1. InAl3AsSb3 (space group R3m): DFT-PBE density 4.405 g/cm³, mean distance to the nearest neighbour 2.643 Å, lattice constant a 4.388 Å, lattice constant c 43.13 Å, mean distance from the In site to its 4 nearest neighbours 2.796 Å
2. TBCCO-2201 (space group I4/mmm): DFT-PBE lattice constant a 3.905 Å, lattice constant c 23.82 Å, density 7.708 g/cm³, mean distance to the nearest neighbour 2.140 Å; vs observed: a = 3.86, c = 23.22 Å (tetragonal Tl-2201), density 8.06 g/cm³
3. rutile NbO2 (space group P42/mnm): PW91 density of states within about 0.2 eV of the Fermi level 0.523 states/eV per atom
4. TiSi3O8 (space group P3): SevenNet-l3i5 (machine-learned potential) volume 18.0 Å³ per atom
5. InGa3Sb4 (space group P-43m), under biaxial strain of -1.5% in the (111) plane: MACE-MPA-0 (machine-learned potential) volume 30.7 Å³ per atom
6. Pt4GeSi (space group P-6m2): DFT-PBE density 15.62 g/cm³, mean distance to the nearest neighbour 2.548 Å, lattice constant a 4.157 Å, lattice constant c 6.256 Å, mean distance from the Pt site to its first shell of neighbours 2.851 Å
7. LaScAl2O6 (space group P21/c), on the lattice of LuScAl2O6: PBEsol0 theoretical band gap 5.92 eV
8. Ge3Hf3N8 (space group Pm): PET-OMat-S (machine-learned potential) formation energy -0.77 eV per atom
9. AuNiSn2 (space group P-3m1): DFT-PBE density of states within about 0.2 eV of the Fermi level 0.470 states/eV per atom, mean Fermi velocity 7.178 10⁵ m/s
10. FeGa2Te4 (space group P-42m), at 6 GPa: DFT-PBEsol density of states within about 0.4 eV of the Fermi level 0.510 states/eV per atom, largest spin moment on one atom 2.732 μB
11. ZrHfO4 (space group I-4m2), under biaxial strain of +3% in the (001) plane: HSE06@PBE theoretical smallest direct gap 6.018 eV
12. Cd3ZnSe3Te (space group P3m1): DFT-PBEsol (remark: without LO-TO splitting) highest zone-center phonon 218 cm⁻¹